1. added hydrogen atom in amorphous W₆₄B₂₀N₁₆, in one simulation cell, at the highest saddle point of the most favorable long-range diffusion path, 1.79, 1.81 and 1.83 Å from neighboring W atoms: r2SCAN meta-GGA (remark: a learned potential made the glass) ν_imag of H, frozen host, lowest of three modes 803 cm-1, rigid-host ν_vib(H) for the middle of the three modes 1619 cm-1, H vib. freq. (highest of 3, fixed host) 1874 cm-1